Computed values

Q: What does r2SCAN+rVV10 give for the band of the rock of SiH3 bonded to Si (mixed with the antisymmetric Si-C stretch of C bonded to four Si; rock of SiH2 bonded to C and Si; the higher in wavenumber of 2 such; one mode per cell) at the reacting site after the step Si2H6(g) → Si2H5* + H* (at the two atoms of one dimer (bare Si and bare C)) on Si(001)-2×1 surface without adsorbates (2.4 nm² cell) (remark: not checked against measurements; this method's intensities are noisy on Si and Ge, and weak ones by twofold or more; the product may have lower forms; less sure, as it couples to atoms that were held)?
A: The IR band intensity per simulation cell (electric field along the surface normal) is 0.1 km/mol.

Q: What does rev-vdW-DF2 give for the band of the rock of NH2 bonded to Si (the lower in wavenumber of 2 such; 2 modes per cell) at the reacting site after the step N-H* + MoF6 → N-MoF5* + HF on β-Si3N4(0001) with 6.0 NH2 and 6.0 NH per nm² (1.5 nm² cell) (remark: not checked against measurements; the product may have lower forms; less sure, as it couples to atoms that were held)?
A: The IR band intensity per simulation cell (electric field along the surface normal) is 0.5 km/mol.

Q: What does r2SCAN+rVV10 give for the band of the symmetric C-H stretch of CH3 bonded to N (2 modes per cell) at the reacting site after the step O-H* + SiMe2(NMe2)2 → O-SiMe(NMe2)2* + CH4 on a-SiO2 surface at a coverage of 4.1 OH/nm² (1.5 nm² cell) (remark: not checked against measurements; one small patch, and a learned potential made the glass; the product may have lower forms)?
A: The IR band intensity per simulation cell (electric field along the surface normal) is 19 km/mol.

Task: estimate the r2SCAN+rVV10 result for the band of the torsion of OH bonded to Hf (one mode per cell) at the reacting site before the step O-H* + ZnEt2 → O-ZnEt* + C2H6 on hydroxylated monoclinic HfO2(-111), with 2.3 terminal OH and 2.3 bridging OH per nm² (1.3 nm² cell) (remark: not checked against measurements).
Answer: IR band intensity per simulation cell (electric field along the surface normal) 51 km/mol

Q: What does rev-vdW-DF2 give for the band of the bend of OH bonded to Ga and In (the 2nd highest in wavenumber of 3 such; one mode per cell) on a-InGaZnO4 surface at a coverage of 6.9 OH/nm² (1.2 nm² cell) (remark: not checked against measurements; one small patch, and a learned potential made the glass)?
A: The IR band intensity per simulation cell (electric field along the surface normal) is 8.6 km/mol.

Task: estimate the PBEsol result for the band of the antisymmetric Mo-N stretch of NH2 bonded to two Mo (one mode per cell) at the reacting site after the step NH3 → NH2* + H* (NH3 dissociates at a bond to H) on clean Mo(110) (1.1 nm² cell) (remark: not checked against measurements; the product may have lower forms).
Answer: IR band intensity per simulation cell (electric field along the surface normal) 0.0 km/mol

Q: What does r2SCAN+rVV10 give for the band of the Mo-O stretch of O bonded to Mo and Ru (one mode per cell) at the reacting site after the step MoO2Cl2 → MoOCl2* + O* on clean Ru(0001) (1.0 nm² cell) (remark: not checked against measurements; the product may have lower forms)?
A: The IR band intensity per simulation cell (electric field along the surface normal) is 0.9 km/mol.

Task: estimate the PBEsol result for the band of the N-H stretch of weakly hydrogen-bonded NH bonded to three Ga (6 modes per cell) on GaN(10-10), with one OH on each top Ga and one H on each top N (1.0 nm² cell) (remark: not checked against measurements).
Answer: IR band intensity per simulation cell (electric field along the surface normal) 89 km/mol

Q: What does PBEsol give for the band of the bend of OH bonded to two Al (the 4th highest in wavenumber of 4 such; one mode per cell) at the reacting site after the step O-H* + MoOCl4 → O-MoOCl3* + HCl on hydroxylated alpha-Al2O3 (0001) carrying 15.3 × 10¹⁴ bridging OH/cm² (1.4 nm² cell) (remark: not checked against measurements; the product may have lower forms; less sure, as it couples to atoms that were held)?
A: The IR band intensity per simulation cell (electric field along the surface normal) is 9.1 km/mol.

Task: estimate the PBEsol result for the band of the symmetric N-H stretch of weakly hydrogen-bonded NH2 bonded to Al (6 modes per cell) on saturated AlN(10-10) with one Al–NH2 bond per topmost Al and one N–H bond per topmost N (0.9 nm² cell) (remark: not checked against measurements; rough, from few k-points).
Answer: infrared intensity per cell, sum of the two in-plane polarizations 1200 km/mol

Task: estimate the PBEsol result for the band of the Si-Cl stretch of Cl bonded to Si (mixed with the motion of the slab's own bonds; 4 modes per cell) on Si0.5Ge0.5(100)-(2×1):Cl (one Cl bonded to each dimer atom) (1.2 nm² cell) (remark: not checked against measurements; one random arrangement of the alloy; rough, from few k-points).
Answer: infrared intensity per cell, sum of the two in-plane polarizations 73 km/mol